Simulation summary

With Stillinger-Weber (force field), we obtain for Hg2Zn5Te7 (space group I-4m2) a compression modulus of 49 GPa.
With rev-vdW-DF2, we obtain for GeCPb6 (space group Cmm2) (remark: doubtful) a density of states within about 0.2 eV of the Fermi energy of 0.347 states/eV per atom.
Calculations on BaPbScTiO6 (space group F-43m) with HSE06 yield a computed band-gap energy of 0.00 eV.
With rev-vdW-DF2, we obtain for In2Al2Ga2Te5Se (space group Cm) (uniaxial strain ∥ [010]: +4.5%, transverse dimensions constant) an E(ε) − E(0) of 11.51 meV atom⁻¹ and a uniaxial tensile stress (negative in compression) of 2.574 GPa.
With PBEsol, we obtain for Co2FePtNi4Pd4 (space group P1) a V/N of 12.5 Å3/atom.
Calculations on HfSeTe (space group P21/m) with MS0 yield a density of states within about 0.2 eV of the Fermi energy of 0.087 states/eV per atom.
With PBEsol+DMFT, we obtain for Ca2LaPt2PdGe3 (space group Amm2) a largest lasting magnetic moment of any d shell in the paramagnetic regime of 0.026 μ_B, a largest instantaneous d-electron local moment of 0.766 μ_B and a quasi-particle mass in units of the bare band mass of 1.003.
With MACE-MPA-0 (machine-learned potential), we obtain for CaAgTe2 (space group P4/mmm) a formation energy of -0.76 eV/atom.